DFT results

| crystal | symmetry | system | theory | remark | result |
|---|---|---|---|---|---|
| CaPdAuGa2 intermetallic | P4/nmm, No. 129 | (100) slab, film 8.4 angstroms in thickness | HSE | - | calculated VBM–CBM gap 0.00 eV |
| Ca2PtAl3 intermetallic | P63/mmc, No. 194 | neutral platinum monovacancy, 36-atom supercell | r²SCAN | - | density of states within about 0.4 eV of the Fermi energy 0.371 states/eV per atom |
| Sc5ZrRh6 intermetallic | Cmmm, No. 65 | (010) slab, film 13.5 angstroms in thickness | GGA-PBEsol | - | γ_surf 1.72 J/m² |
| PdAu12In6 intermetallic | R-3, No. 148 | - | HSE | doubtful: it includes the strain energy of another functional's geometry | E_f -0.17 eV atom⁻¹ |
| HfFe4Al8 | I4/mmm | - | r²SCAN | - | density of states within about 0.4 eV of the Fermi energy 0.433 states/eV per atom; electron spin polarization in an energy window around E_F -23.22 %; maximum local spin moment 1.847 Bohr magnetons |
| Hf3Se | Cmcm | Nb substituting for Hf (15-fold site), 1 in 18 | r²SCAN | - | density of states within about 0.4 eV of the Fermi energy 0.622 states/eV per atom |
| CsYCdBr6 | P312 | - | GGA-PBEsol | - | calculated maximum gap around the Fermi energy 3.341 eV; calculated E_LUMO − E_HOMO 3.341 eV |
| francium thallium rhodium fluoride Fr2TlRhF6 | Fm-3m, No. 225 | - | GGA-PBEsol | without LO-TO splitting | highest Γ-point phonon frequency 498 cm-1 |
| WTi2Si2C5 | R3m | N substituting for C (site 5 of 5), 20% N | HSE12s | - | density of states within about 0.4 eV of the Fermi energy 0.213 states/eV per atom |
| tantalum tungsten vanadium carbide Ta2WV3C6 | C2/m, No. 12 | neutral tantalum-on-vanadium antisite defect (site 2 of 2), 24-atom supercell | r2SCAN+SOC | - | density of states within about 0.4 eV of the Fermi energy 0.396 states/eV per atom |
| Hf4AuGeN2 | P-6m2 | (11-20) surface, 6.4 Å film | GGA-PBEsol | - | γ_surf 1.96 J/m² |
| pentamolybdenum trisilicide | C2/c, No. 15 | gallium substituting for silicon (next to 8 Mo and 2 Si), 1 out of 12 | GGA-PBEsol | - | density of states within about 0.4 eV of the Fermi energy 0.635 states/eV per atom |
| Zr2PtPd5 intermetallic | Pbam, No. 55 | neutral zirconium monovacancy, 32-atom supercell | r²SCAN | - | density of states within about 0.4 eV of the Fermi energy 0.426 states/eV per atom |
| indium tin vanadium bromide InSnVBr6 | P312, No. 149 | - | PBEsol+DMFT | - | largest long-lived d-shell local moment in the paramagnetic state 2.657 Bohr magnetons; highest instantaneous on-site magnetic moment of the d electrons 2.874 Bohr magnetons |
| Ti2TaFe intermetallic | P4/mmm, No. 123 | (110) slab, film 6.3 angstroms in thickness | BEEF-vdW | - | calculated VBM–CBM gap 0.00 eV |
| aluminum tin oxide AlSnO3 | P-31m, No. 162 | - | DD-r2SCANH | - | calculated maximum gap around the Fermi energy 4.686 eV; calculated E_LUMO − E_HOMO 4.686 eV |
| bismuth rhodium bromide BiRhBr6 | C2, No. 5 | - | LDA | doubtful: it includes the strain energy of another functional's geometry | E_f -0.85 eV atom⁻¹ |
| Ag2CdSnS3Se | Cm, No. 8 | - | r²SCAN | - | E_f -0.46 eV atom⁻¹ |
| hafnium iridium germanide HfIrGe | P63mc, No. 186 | neutral iridium monovacancy, 36-atom supercell | r²SCAN | - | density of states within about 0.4 eV of the Fermi energy 0.501 states/eV per atom |
| SnTeS4 | C2/m, No. 12 | 2D sheet, 2 monolayers | r2SCAN+D3(BJ) | - | cleavage energy E_cl 0.31 J/m² |
| calcium chloride | - | slab cut parallel to the (101) plane, thickness ≈ 14 Å, F substituted for the outermost Cl | GGA-PBEsol | - | valence band maximum below the vacuum level 5.92 eV |
| Ni4Zn intermetallic | I4/m, No. 87 | - | vdW-DF2 | doubtful: it includes the strain energy of another functional's geometry | E_f 0.00 eV atom⁻¹ |
| molybdenum nickel silicide MoNi2Si2 | P4/mbm, No. 127 | - | rVV10 | - | calculated VBM–CBM gap 0.00 eV |
| barium zirconate | I4/mcm, No. 140 | strontium substituting for barium, 1 out of 8 | r²SCAN | - | cell length a 5.923 Å; length of lattice vector c 8.413 Å; mean distance between the dopant and its 12 nearest neighbours 2.938 Å; change in average atomic volume -0.745 % |